compound & symmetry & system & theory & remark & ΔE$_{sub}$ [eV] \\
\hline
Zr$_6$CN$_5$ & No. 10 & O$_\text{N}$ center (site 3 of 3), 1-in-10 replacement & LDA & doubtful: it includes the strain energy of another functional's geometry & -1.5 \\